Simulation summary

hydroxyl-terminated wurtzite ZnO(0001) with bridging OH at a surface density of 5.6 nm⁻², surface Zn atom (bonded to 3 O, and to Cl of the adsorbate; 1.4 Å below the adsorbate-free surface's top heavy atom; Zn-O 1.92 to 1.96 Å, Zn-adsorbate Cl 2.41 Å) beside intact adsorbed HfCl4, at a coverage of 0.92/nm² / r2SCAN ΔSCF on r2SCAN+rVV10 geometries (remark: its lab check passed, but had no case like this; the slab has an unscreened polarization field; a bond of the surface opens) / final-state term of ΔE_B(Zn 2p3/2) relative to the substrate peak: 0.02 eV